Simulation summary

Compound, Space group, System, Functional, Remark, Energy difference ΔE with respect to the C2/m arrangement having 100% dissimilar-atom pairs [meV per atom]
RhCuF₆, "C2/m, #12", C2/m atomic arrangement with 33% mixed pairs, SevenNet-l3i5 (machine-learned potential), doubtful: it includes the strain energy of another functional's geometry, 20.21
Rb₄CuAgP₂, "C2/m, #12", C2/m atomic arrangement with 33% mixed pairs, DFT (LDA), doubtful: it includes the strain energy of another functional's geometry, 1.770
Cs₄MgCdSn₂, "Cm, #8", -, DFT-HSE06, doubtful: it includes the strain energy of another functional's geometry, -8.826